DFT results

- intermetallic CsPt2 (#227): PBE density 12.91 g/cc, energy above the convex hull of competing phases 141 meV per atom, cohesion energy 3.81 eV atom⁻¹, electronic DOS g(EF) 0.46 per eV per atom
- SrZn2As2 (P-3m1): PBE density 5.33 g/cc, energy above the convex hull of competing phases -78 meV per atom, cohesion energy 2.62 eV atom⁻¹
- Mn3TeO6 (#148): r2SCAN+U density 5.28 g/cc; vs lab value: density 5.31 g/cm³ (Mg3TeO6 type, X-ray density)
- magnesium nickel antimonide (Mg5Ni3Sb) (#5): r2SCAN density 4.58 g/cc, energy above the convex hull of competing phases 45 meV per atom, cohesion energy 2.98 eV atom⁻¹, electronic DOS g(EF) 0.32 per eV per atom
- SbICl2F6 (P2/c): r2SCAN+D4 density 3.73 g/cc, energy above the convex hull of competing phases -39 meV per atom
- α-Na2MgPb: r2SCAN density 4.05 g/cc, energy above the convex hull of competing phases -32 meV per atom, cohesion energy 1.92 eV atom⁻¹, electronic DOS g(EF) 0.02 per eV per atom
- NiTeSe (#12): r2SCAN density 7.04 g/cc, energy above the convex hull of competing phases 4 meV per atom, cohesion energy 3.42 eV atom⁻¹, electronic DOS g(EF) 0.47 per eV per atom; vs lab value: NiTeSe (kitkaite, P-3m1): density 7.19 g/cm³ (from lattice constants, X-ray)
- silver ruthenium fluoride (AgRuF6) (#148): r2SCAN density 5.24 g/cc, energy above the convex hull of competing phases 22 meV per atom, cohesion energy 3.63 eV atom⁻¹
- intermetallic HfTa2V6 (#164): PBE density 10.05 g/cc, energy above the convex hull of competing phases 15 meV per atom, cohesion energy 6.17 eV atom⁻¹, electronic DOS g(EF) 1.92 per eV per atom
- thallium lead chromium oxide (Tl2PbCr2O8) (#166): r2SCAN+rVV10 density 7.01 g/cc, energy above the convex hull of competing phases -8 meV per atom, cohesion energy 4.61 eV atom⁻¹
- thallium calcium bromide (TlCaBr3) (#62): r2SCAN+rVV10 density 4.93 g/cc, energy above the convex hull of competing phases 14 meV per atom, cohesion energy 3.57 eV atom⁻¹
- Sr2Pb2CuFeO6 (#30): r2SCAN+U density 7.17 g/cc, energy above the convex hull of competing phases 5 meV per atom
- sodium vanadium nitride (NaVN2) (#33): r2SCAN density 3.14 g/cc, energy above the convex hull of competing phases -63 meV per atom, cohesion energy 4.75 eV atom⁻¹
- Tl2Pb6Sb4Te7 (R-3m), no spin: r2SCAN+rVV10 density 7.95 g/cc, cohesion energy 3.08 eV atom⁻¹, electronic DOS g(EF) 0.02 per eV per atom
- ZrGa3 (P63/mmc): r2SCAN density 7.32 g/cc, cohesion energy 3.94 eV atom⁻¹, electronic DOS g(EF) 0.44 per eV per atom
- scandium hafnium nitride (ScHf3N5) (#8): r2SCAN+rVV10 density 9.45 g/cc, energy above the convex hull of competing phases 52 meV per atom, cohesion energy 7.36 eV atom⁻¹
- intermetallic La2MgNi3 (#194): r2SCAN density 7.19 g/cc, energy above the convex hull of competing phases 109 meV per atom, cohesion energy 4.07 eV atom⁻¹, electronic DOS g(EF) 0.57 per eV per atom
- manganese boride (MnB) (#141): r2SCAN density 6.50 g/cc, energy above the convex hull of competing phases 12 meV per atom, cohesion energy 5.17 eV atom⁻¹, electronic DOS g(EF) 0.29 per eV per atom; vs lab value: MnB (Pnma): density 6.2 g/cm³ (288 K)
- sodium platinum arsenide (NaPtAs) (#198): r2SCAN density 7.25 g/cc, cohesion energy 3.76 eV atom⁻¹, electronic DOS g(EF) 0.189 per eV per atom
- TiV2O6 (Pmn21): r2SCAN+U density 4.48 g/cc, energy above the convex hull of competing phases 8 meV per atom
- iron oxide (Fe3O4) (#8): r2SCAN+U density 5.08 g/cc; vs lab value: Fe3O4 (magnetite, Fd-3m): density 5.17 g/cm³
- barium cobalt oxide (Ba3Co3O8) (#15): r2SCAN+U density 5.70 g/cc
- rubidium manganese chloride (Rb2MnCl4) (#139): r2SCAN+U density 2.93 g/cc, energy above the convex hull of competing phases -6 meV per atom; vs lab value: density 2.96 g/cm³ (K2NiF4 type, pycnometry)
- LiCrS2 (Fd-3m): r2SCAN density 3.24 g/cc, energy above the convex hull of competing phases 16 meV per atom, cohesion energy 4.03 eV atom⁻¹; vs lab value: LiCrS2 (ordered NiAs type, P-3m1): density 3.26 g/cm³ (X-ray density, X-ray diffraction)
- CsMo(CO3)2 (#148): r2SCAN density 3.90 g/cc, energy above the convex hull of competing phases 75 meV per atom, cohesion energy 5.53 eV atom⁻¹
- FeMoO4Br (#44): r2SCAN+U+rVV10 density 3.86 g/cc, energy above the convex hull of competing phases 34 meV per atom
- magnesium nickel sulfide (Mg4NiS5) (#166): r2SCAN+rVV10 density 3.13 g/cc, energy above the convex hull of competing phases 36 meV per atom, cohesion energy 4.18 eV atom⁻¹
- intermetallic TiMn (#221): r2SCAN density 6.16 g/cc, energy above the convex hull of competing phases -30 meV per atom, cohesion energy 4.08 eV atom⁻¹, electronic DOS g(EF) 0.89 per eV per atom
- potassium vanadium molybdenum fluoride (KVMoF6) (#47): r2SCAN+rVV10 density 3.63 g/cc, energy above the convex hull of competing phases 99 meV per atom, cohesion energy 4.78 eV atom⁻¹
- strontium beryllium oxide (Sr2Be3O5) (#174), NM calculation: r2SCAN density 3.77 g/cc, cohesion energy 5.88 eV atom⁻¹; vs lab value: Sr2Be3O5 (orthorhombic): density 3.84 g/cm³ (single crystal, directly measured density)
- PtI3Cl (#7): r2SCAN+rVV10 density 6.28 g/cc, energy above the convex hull of competing phases 17 meV per atom, cohesion energy 2.65 eV atom⁻¹
- TlMnO2 (C2/m): r2SCAN+U+rVV10 density 8.91 g/cc, energy above the convex hull of competing phases 70 meV per atom